[r²SCAN+rVV10 with HSE06 band edges] SrCaSn(100)/scandium borate (10-11) junction: VBO (SrCaSn relative to ScBO3) = 5.14 eV, CBO (SrCaSn relative to ScBO3) = -0.563 eV
[r²SCAN+rVV10] Fm-3m Al(110) on R-3c LaAlO3(10-14) (remark: this method failed a lab check: work of separation): ideal work of separation = 1.73 J/m2